Simulation summary

* monoclinic ordered Hf₁.₅Zr₀.₅C in Pm: SevenNet-l3i5 (machine-learned potential) bulk elastic modulus 123 GPa